Computed values

Task: estimate the PET-OMat-S (machine-learned potential) result for rhombohedral CsTl₂InCl₆ [R3].
Answer: energy of formation -1.45 eV/atom

Task: estimate the HSE06 hybrid DFT result for cubic Mg₃HgTe₄ [P-43m].
Answer: energy of formation -0.85 eV/atom